We ran r2SCAN on NbCeO4Cl in C2/m, monoclinic and found that its V_zz at the Cl nucleus is 4.14 ×10²¹ V/m², its η of the EFG at Cl is 0.67, its size of the Cl NMR quadrupolar coupling C_Q is 8.19 MHz and its highest ν_NQR(Cl) is 4.39 MHz.
We ran r2SCAN on Pt4Zn7Ga in P-1 and found that its V_zz at the Ga nucleus is -16.5 ×10²¹ V/m², its η of the EFG at Ga is 0.92, its size of the Ga NMR quadrupolar coupling C_Q is 68.3 MHz and its highest ν_NQR(Ga) is 38.7 MHz.
When Sc6As2PSe3 in C2/m, monoclinic is calculated with r2SCAN, the V_zz at the As nucleus is 0.41 ×10²¹ V/m², the η of the EFG at As is 0.69, the size of the As NMR quadrupolar coupling C_Q is 3.07 MHz, the highest ν_NQR(As) is 1.65 MHz, the V_zz at the P nucleus is -0.25 ×10²¹ V/m² and the η of the EFG at P is 0.41.
We ran r2SCAN on GdNi2GeSi in I4mm and found that its V_zz at the Si nucleus is 3.32 ×10²¹ V/m² and its η of the EFG at Si is 0.00.
When MgMoO4·H2O in P-1 is calculated with r2SCAN, the V_zz at the Mg nucleus is -0.196 ×10²¹ V/m², the η of the EFG at Mg is 0.77, the size of the Mg NMR quadrupolar coupling C_Q is 0.943 MHz, the highest ν_NQR(Mg) is 0.259 MHz, the V_zz at the Mo nucleus is 1.46 ×10²¹ V/m² and the η of the EFG at Mo is 0.33.
We ran r2SCAN on SnAlGa2 in R-3m, rhombohedral and found that its V_zz at the Ga nucleus is -7.46 ×10²¹ V/m², its η of the EFG at Ga is 0.00, its size of the Ga NMR quadrupolar coupling C_Q is 30.9 MHz, its highest ν_NQR(Ga) is 15.4 MHz, its V_zz at the Al nucleus is -1.07 ×10²¹ V/m² and its η of the EFG at Al is 0.00.
When PdV2Se2S4 in C2/m is calculated with r²SCAN+rVV10, the V_zz at the V nucleus is 2.86 ×10²¹ V/m², the η of the EFG at V is 0.16, the size of the V NMR quadrupolar coupling C_Q is 3.60 MHz, the highest ν_NQR(V) is 0.769 MHz, the V_zz at the Se nucleus is -15.3 ×10²¹ V/m² and the η of the EFG at Se is 0.13.
We ran r²SCAN+rVV10 on InSn2I5 in I4/mcm and found that its V_zz at the In nucleus is 0.78 ×10²¹ V/m², its η of the EFG at In is 0.00, its size of the In NMR quadrupolar coupling C_Q is 14.5 MHz, its highest ν_NQR(In) is 2.42 MHz, its V_zz at the Sn nucleus is 9.41 ×10²¹ V/m² and its η of the EFG at Sn is 0.59.